Compound & System & Functional & Remark & Result \\
\hline
C diffusion along the Σ3 (111)[1-10] symmetric tilt grain boundary in bcc W & - & r2SCAN meta-GGA & this method missed its lab check & activation enthalpy of diffusion in the [1-10] direction, including any defect formation enthalpy 2.50 eV; activation enthalpy of diffusion in the [11-2] direction, including any defect formation enthalpy 2.50 eV; activation energy in the easiest direction minus the bulk value 0.90 eV; activation energy in the easiest direction minus the bulk value, plus the segregation energy -2.29 eV \\
H grain-boundary diffusion in the (11-23)[1-100] symmetric tilt GB of HCP Ru & - & DFT (PBEsol) & the same calculation in r2SCAN missed its lab check & activation enthalpy of diffusion in the [1-100] direction, including any defect formation enthalpy 0.32 eV; activation enthalpy of diffusion in the [11-2-2] direction, including any defect formation enthalpy 0.58 eV; activation energy in the easiest direction minus the bulk value -0.26 eV; activation energy in the easiest direction minus the bulk value, plus the segregation energy -0.51 eV \\
F diffusion along the Ir(111)/Ti-terminated TiN(111) coincidence interface & surface cell ratio 16:13, misorientation 13.9°, ε1 = 0.8% and ε2 = 0.8% in TiN & r2SCAN meta-GGA & this method missed its lab check; an idealized interface & activation enthalpy of diffusion in the [-101] direction, including any defect formation enthalpy 2.22 eV; activation enthalpy of diffusion in the [1-21] direction, including any defect formation enthalpy 2.22 eV \\
Zr migration along the fcc Rh Σ11 (113)[1-10] symmetric tilt GB & - & r2SCAN meta-GGA & this method missed its lab check & activation enthalpy of diffusion in the [1-10] direction, including any defect formation enthalpy 2.43 eV; activation enthalpy of diffusion in the [33-2] direction, including any defect formation enthalpy 3.17 eV; activation energy in the easiest direction minus the bulk value -1.04 eV; activation energy in the easiest direction minus the bulk value, plus the segregation energy -1.32 eV \\
O GB diffusion in fcc Ir (along the Σ3(112)[1-10] STGB) & - & r2SCAN meta-GGA & this method missed its lab check & activation enthalpy of diffusion in the [1-10] direction, including any defect formation enthalpy 1.17 eV; activation enthalpy of diffusion in the [11-1] direction, including any defect formation enthalpy 1.84 eV; activation energy in the easiest direction minus the bulk value -1.69 eV; activation energy in the easiest direction minus the bulk value, plus the segregation energy -2.34 eV \\
Zn GB diffusion in fcc Cu (along the Σ3(111)[1-10] STGB) & - & r2SCAN meta-GGA & this method missed its lab check & activation enthalpy of diffusion in the [1-10] direction, including any defect formation enthalpy 1.88 eV; activation enthalpy of diffusion in the [11-2] direction, including any defect formation enthalpy 1.88 eV; activation energy in the easiest direction minus the bulk value -0.03 eV; activation energy in the easiest direction minus the bulk value, plus the segregation energy -0.03 eV \\
Si self-diffusion along the Σ19 (331)[1-10] symmetric tilt grain boundary in diamond-cubic Si & Q = 0 & DFT (PBEsol) & not checked against measurements & activation enthalpy of diffusion in the [11-6] direction, including any defect formation enthalpy 3.42 eV \\
W diffusion along the Σ3(111)[1-10] symmetric tilt GB in bcc Mo & - & RPBE & the same calculation in r2SCAN missed its lab check & activation enthalpy of diffusion in the [1-10] direction, including any defect formation enthalpy 2.27 eV; activation enthalpy of diffusion in the [11-2] direction, including any defect formation enthalpy 2.27 eV; activation energy in the easiest direction minus the bulk value -1.94 eV; activation energy in the easiest direction minus the bulk value, plus the segregation energy -1.94 eV \\